Within r2SCAN meta-GGA, a Nb-on-Co substitution (Nb(Co)) in Heusler TaCo2Al (on 1 of 16 sublattice sites) is found to have a unit-cell parameter a of 5.963 Å, a ⟨dNN⟩ (dopant site, 8-fold coordination) of 2.649 Å and a relative change in volume per atom of 2.118 %.

Within MACE-MPA-0 (machine-learned potential), trigonal Co2 Mo2 Ru3 (P3m1) is found to have a second-order elastic constant C11 of 397.1 GPa, a second-order elastic constant C12 of 227.5 GPa, a second-order elastic constant C13 of 164.0 GPa, a second-order elastic constant C33 of 405.8 GPa and a second-order elastic constant C44 of -3.01 GPa.

Within PET-OMAD-S (machine-learned potential), a neutral As vacancy defect (v(As)) (next to 4 Ga and 2 In) in triclinic As2 Ga3 In4 Sb5 (P1) (supercell size: 28 atoms, reference: pure elements) is found to have a formation energy of 0.68 eV.

Within r2SCAN meta-GGA, LuCo3 (C2/m) is found to have an electronic density of states near the Fermi level (within about 0.4 eV) of 0.835 states/eV per atom, a degree of spin polarisation around EF of -56.56 % and a largest single-site spin moment (m_max) of 1.812 μB.

Within HISS, a rhombohedral Mg1 Pd4 Sc2 Sn1(11-20) slab (R-3m) (d_slab = 6.8 Å) is found to have an electronic density of states near the Fermi level (within about 0.2 eV) of 0.368 states/eV per atom.

a hexagonal C2 Ga1 Nb4 P1(11-20) slab (P-6m2) (d_slab = 6.4 Å) was studied in DFT (PBEsol), where its surface energy per unit area equals 2.74 J m⁻².

Within DFT (PBEsol), tetragonal Ga2 S2 Se1 (I4_1md) is found to have a second-order elastic constant C44 of 20.77 GPa, a ν (Hill average) of 0.229, a polycrystalline longitudinal sound velocity of 3.738 km/s, an aggregate shear-wave velocity VS of 2.217 km/s and a θD^el of 251.0 K.

an α-LiBi(110) slab (d_slab = 11.8 Å) was studied in DFT (PBEsol), where its mean NN distance equals 3.099 Å, its vertical distance between the film's topmost and bottommost nuclei equals 9.323 Å and its closest atom–atom distance equals 3.061 Å.

Within DFT (PBEsol), an orthorhombic Cd2 I7 Tl3(010) slab (Pbam) (d_slab = 22.1 Å) is found to have an electron affinity (EA) of 3.95 eV.

a trigonal Al1 Mo2 N4 W1(11-20) slab (P3m1) (d_slab = 5.9 Å) was studied in rev-vdW-DF2, where its electron affinity (EA) equals 4.06 eV.

a fluorite-type AuIn2(311) slab (d_slab = 9.9 Å) was studied in DFT-LDA, where its electronic density of states near the Fermi level (within about 0.2 eV) equals 0.413 states/eV per atom.

Cu substituting for Pb (next to 6 Te) in Pb2SnSTe2 (P3m1) (1 in 8) was studied in r2SCAN+SOC, where its calculated largest energy gap near the Fermi level equals 0.231 eV and its calculated ε(lowest unoccupied) − ε(highest occupied) equals 0.000 eV.

Zr substituting for Hf in Hf3Si (Pm-3n) (1 in 24) was studied in MACE-MPA-0 (machine-learned potential), where its ΔE_sub equals -0.08 eV.

Within SevenNet-0 (machine-learned potential), Te substituting for Se in stannite Cu2CdSnSe4 (I-42m) (1 in 16) is found to have a ΔE_sub of 0.34 eV.

Within r2SCAN meta-GGA, an In-on-Pb substitution (In(Pb)) (site 2 of 4) in monoclinic Cd2 Pb4 Se3 Te3 (Cm) (on 1 of 12 sublattice sites) is found to have a ΔE_sub of 0.44 eV.

Within MACE-MPA-0 (machine-learned potential), a monoclinic Fe1 O6 Ta2(010) slab (C2/m) (d_slab = 7.5 Å) is found to have a surface energy per unit area of 0.80 J m⁻².

A neutral N-on-Sn antisite defect (N(Sn)) in tetragonal Co1 Fe2 N1 Sn1 (P4/mmm) (30-atom simulation cell) was studied in DFT (PBEsol), where its degree of spin polarisation around EF equals -17.88 %, its total magnetic moment per cell equals 18.83 μB and its largest single-site spin moment (m_max) equals 1.447 μB.

Within HSE06 hybrid DFT, the (110) surface of Ti2Nb3N5 (I4/mmm) (6.5 Å film) is found to have a calculated band gap Eg of 0.00 eV.

A neutral Ca vacancy defect (v(Ca)) in hexagonal As1 Ca1 Cu1 (P-6m2) (24-atom simulation cell) was studied in DFT (PBEsol), where its electronic density of states near the Fermi level (within about 0.4 eV) equals 0.290 states/eV per atom.

A neutral Mo vacancy defect (v(Mo)) (15-fold site) in hexagonal Cr3 Mo4 (P6/mmm) (28-site supercell, μ_Cr at the Cr-rich limit) was studied in DFT (PBEsol), where its formation energy equals 4.09 eV.

Ga substituting for Sn (next to 8 In and 4 Sn) in In4Sn5 (I4/mmm) (1 in 15) was studied in vdW-DF-cx (remark: doubtful: it includes the strain energy of another functional's geometry), where its ΔE_sub equals 0.16 eV.

Within r2SCAN meta-GGA, a Li-on-Mg substitution (Li(Mg)) in cubic ordered SrMg0.5Zn0.5 (Fm-3m) (on 1 of 8 sublattice sites) is found to have an electronic density of states near the Fermi level (within about 0.4 eV) of 0.786 states/eV per atom.

Within r2SCAN+rVV10, a Cl-on-O substitution (Cl(O)) (site 1 of 3) in a sheet of F2 I2 O6 Sn1 (on 1 of 18 sublattice sites) (remark: doubtful) is found to have a VBM depth below vacuum of 6.32 eV.

The (10-10) surface of LaScCu4 (P6/mmm) (7.3 Å film) was studied in HSE06 hybrid DFT, where its calculated band gap Eg equals 0.00 eV.

Within DFT (PBEsol), monoclinic Ge1 O4 Sr2 (P2_1/c) is found to have a unit-cell parameter a of 5.822 Å, a length of lattice vector b of 7.186 Å, a lattice parameter c of 11.02 Å and a conventional unit cell angle β of 116.7 deg.

Within SevenNet-l3i5 (machine-learned potential), cubic Al1 Co1 Rh2 (Fm-3m) is found to have a mean atomic volume of 13.4 Å³ per atom.

Within HISS, tetragonal Au1 Br7 Cs2 (I4/mmm) is found to have a calculated largest energy gap near the Fermi level of 2.398 eV and a calculated ε(lowest unoccupied) − ε(highest occupied) of 2.398 eV.

Experimentally, Ge (Fd-3m) has a Poisson's ratio of 0.278 (close to -s12/s11, cube-axis value), a microindentation hardness of 800 kgf/mm² (single crystal) and a longitudinal speed of sound of 5400 m/s. Experimentally, Ge (cubic, Fd-3m) has a transverse speed of sound of 3.207 km/s (0 K). Experimentally, Ge (diamond, Fd-3m) has a Debye temperature of 370 K. tetragonal Ge (P4_32_12) was studied in PET-OMAD-S (machine-learned potential), where its second-order elastic constant C44 equals 36.22 GPa, its ν (Hill average) equals 0.236, its theoretical Vickers hardness (Hv, empirical model) equals 5.304 GPa, its polycrystalline longitudinal sound velocity equals 4.131 km/s, its aggregate shear-wave velocity VS equals 2.428 km/s and its θD^el equals 294.0 K.

Within r2SCAN+D3(BJ)-ATM+SOC, cubic Ba2 P1 (Fd-3m) is found to have a mean atomic volume of 49.1 Å³ per atom.

Within HSE06 hybrid DFT, orthorhombic H4 Ra4 S1 Te1 (Cmmm) is found to have a mean atomic volume of 27.3 Å³ per atom.

A S-on-N substitution (S(N)) (next to 3 V and 3 Zr) in rhombohedral N5 Ti2 V1 Zr2 (R3m) (on 1 of 20 sublattice sites) was studied in HSE06 hybrid DFT (remark: doubtful: the cells may be in different spin or electronic states, so their differences needn't come from the stated change), where its total magnetic moment per cell equals 0.980 μB and its largest single-site spin moment (m_max) equals 1.951 μB.

Within optB88-vdW, the (11-20) surface of LiInSe2 (R-3m) (11.7 Å film) (remark: doubtful: it includes the strain energy of another functional's geometry) is found to have a surface energy per unit area of 0.57 J m⁻².